Computed values

Na2Ca2PAs [P4mm] by PET-OMat-S (machine-learned potential) -> ΔHf -0.74 eV per atom
SrGeN2 [I-42d] by RPA@r²SCAN -> ΔHf -0.68 eV per atom
MgCaSrS₃ [C2/c] by PET-OMat-S (machine-learned potential) -> ΔHf -1.85 eV per atom
ScRb₃Br₆ [R3̄] by LAK (remark: doubtful: it includes the strain energy of another functional's geometry) -> ΔHf -2.15 eV per atom
Ti2MoGa [Fm-3m] by PET-OMAD-S (machine-learned potential) -> ΔHf -0.33 eV per atom
In5NP4 [R3m] by rSCAN (remark: doubtful: it includes the strain energy of another functional's geometry) -> ΔHf -0.21 eV per atom
In₂NiSc₃ [P4/mmm] by r2SCAN meta-GGA -> ΔHf -0.54 eV per atom
ZnCsP [P6₃/mmc] by DFT (PBEsol) -> ΔHf -0.41 eV per atom